Computed values

Y–Ga co-doped polar o-phase ZrO2 (Pca2_1) with Y on 6.25% and Ga on 6.25% of cation sites, compensated by vacancies on 3.12% of O sites, no applied stress, one SQS realization with cell contents Zr28Y2Ga2O62 by HSE06 hybrid DFT (remark: not checked against measurements; the polar phase is strongly distorted) -> Hill bulk modulus 195 GPa, Hill shear modulus 85 GPa
monoclinic ZrO2 (P21/c) alloyed with Sn at 18.8% of the metal sites, no applied stress, one SQS realization with cell contents Zr26Sn6O64 by DFT-LDA (remark: not checked against measurements) -> mean optical permittivity 5.22
amorphous Si3N4 with 4.3 NH2 and 4.3 NH per 100 Å² of surface, reaction benzaldehyde → C7H6O* (in which the surface's Si-N bond parts), 1.16 nm² surface unit cell by r2SCAN+rVV10 (remark: one patch of a glass that a learned potential made; the slab has a lower form) -> Bader charge of the reacting Si atom at the transition state 3.21 e, Bader charge of the reacting N atom at the transition state -1.33 e, Bader charge of the reacting O atom at the transition state -1.30 e, Bader charge of the reacting C atom at the transition state 1.01 e
EI fragmentation Mo(CO)2(PF3) + e⁻ → [CO]⁺ + Mo(CO)(PF3) + 2e⁻ (gas phase) by r2SCAN-D4//ωB97X-D3(BJ) (remark: not checked against measurements; a ground state's spin is unsure) -> thermochemical threshold energy at 0 K 16.74 eV
the reaction Al(iPr-amd)(C2H5)2* → Al(iPr-amd)(C2H5)* + C2H5* on Al/Co-terminated CoAl(110), iPr-amd: N,N'-diisopropylacetamidinate by harmonic transition-state theory on r2SCAN+rVV10//rev-vdW-DF2 (remark: the same calculation in rev-vdW-DF2 missed its lab check on barriers; the saddle has no imaginary mode on a rigid slab; the slab's lower magnetic state isn't used) -> log10 of the forward rate constant in s⁻¹ (200 °C) 9.9, log10 of the forward rate constant in s⁻¹ (300 °C) 10.1, log10 of the forward rate constant in s⁻¹ (400 °C) 10.3, log10 of the backward rate constant in s⁻¹ (300 °C, per site at unit coverages) 1.2, log10 of the reaction probability per collision from the gas (300 °C) 0.0
the gas-phase dissociation GaCl3(SMe2) → GaCl2(SMe2) + Cl by B2GP-PLYP-D3(BJ)//ωB97X-D3(BJ) (remark: not checked against measurements) -> bond dissociation energy at 0 K 4.41 eV
low-density amorphous InGaZnO4 (4.75 g/cm³), O atom (bonded to 2 Ga and 1 Zn; 3.76 Å from the defect) at interstitial H (charge -1; as H on metal; nearest metals In at 1.7 Å, Zn at 3.2 Å, Ga at 3.4 Å, Ga at 3.7 Å and Zn at 3.8 Å) by r2SCAN meta-GGA (remark: not checked against measurements; a learned potential made the glass; usually not the lowest form at this charge; without the cell's charged background, about 0.2 eV higher per unit of positive charge; with the core hole its sign may differ) -> initial-state O 1s binding-energy shift (relative to its element's mean in the defect-free film) 0.11 eV, initial-state O 1s binding-energy shift (relative to the same atom without the defect) 0.02 eV
amorphous In-Zn-O with In:Zn = 1:1, O atom (neighbours Zn at 1.97 Å (which has 4 O), In at 2.10 Å (5 O), In at 2.14 Å (5 O), In at 2.62 Å (5 O); 2.54 Å from the defect) at an O vacancy holding two H (charge 0; as two H on metals; the missing O was bonded to 3 In and 1 Zn; nearest metals Zn at 1.9 Å, In at 2.1 Å, In at 2.2 Å, In at 2.7 Å and Zn at 3.2 Å) by r2SCAN meta-GGA (remark: not checked against measurements; a learned potential made the glass; with the core hole its sign may differ) -> initial-state O 1s binding-energy shift (relative to its element's mean in the defect-free film) 0.04 eV, initial-state O 1s binding-energy shift (relative to the same atom without the defect) -0.27 eV
monoclinic HfO2(-111) hydroxylated to 2.3 bridged and 2.3 terminal OH groups/nm², Hf atom (in C4H13HfN2; bonded to H and 2 N, and to 2 O of the surface) of the adsorbed product of the step O-Hf(NMe2)3* → O-HfH(NMe2)2* + MeN=CH2 (earlier: Hf(NMe2)4 binds at O-H and loses NMe2 as HNMe2), 0.76 nm⁻² coverage by r2SCAN ΔSCF on r2SCAN+rVV10 geometries (remark: not checked against measurements; the product may have lower forms; less sure for a transition metal in a compound) -> core-level Hf 4f7/2 binding-energy shift (relative to Hf bonded to 4 N in gaseous Hf(NMe2)4) 0.38 eV, initial-state part of the Hf 4f7/2 shift (relative to Hf bonded to 4 N in gaseous Hf(NMe2)4) 1.26 eV, final-state (screening) part of the Hf 4f7/2 shift (relative to Hf bonded to 4 N in gaseous Hf(NMe2)4) -0.88 eV
PbTe (lead monotelluride) (Fm-3m, No. 225), cleavage fracture on (100) planes, lead and tellurium in the top layer of each fracture surface, split between planes spaced 3.27 Å apart by PBEsol on rescaled r2SCAN geometries (remark: not checked against measurements) -> relaxed work of separation (both faces together, in the 1×1 cell) 0.492 J/m², rigid work of separation (both faces together, unrelaxed) 0.580 J/m², peak traction (in rigid separation, estimated at r2SCAN's peak opening) 4.62 GPa
hydrogen-free silicon oxycarbide glass with 9 atomic percent carbon (simulated as Si42C10O64), reaction Si-O + H2 → Si-H + H-O of one molecule with one Si-O bond, at one 1.68 Å bond in a bridge with Si–O–Si angle 125°, chosen for an energetically low product, nearest neighbours 3 O and 1 C for the attacked Si and 2 Si for the leaving O by rev-vdW-DF2 on r2SCAN+rVV10 geometries (remark: not checked against measurements; the glass is a bond-switching model) -> energy of the molecule beside the bond before it reacts (relative to the free gas and the empty glass) -0.14 eV
amorphous SiO2 with a surface OH concentration of 4.1 per nm², reaction OH* + CF3COOH → O2CCF3* + H2O (surface group's replacement), surface cell area 1.45 nm² by transition-state theory on rev-vdW-DF2//r2SCAN+rVV10 (remark: not checked against measurements; one patch of a glass that a learned potential made) -> log10 of the rate constant of crossing the barrier in s⁻¹ (from the adsorbed state, 300 °C) 2.0, log10 of the rate constant of crossing the barrier in s⁻¹ (from the adsorbed state, 400 °C) 3.4